r2SCAN+rVV10//rev-vdW-DF2 gives the reaction PhEt* → cyclo[C(CHCH3)CHCHCHCHCH]* + H* on Ru(10-11) (PhEt: ethylbenzene) (remark: the same calculation in rev-vdW-DF2 missed its lab check) an E<sub>TS</sub> − E<sub>IS</sub>, with the adsorbed reactant as initial state of 0.09 eV and an E<sub>TS</sub> relative to the gas-phase reactant of -3.17 eV.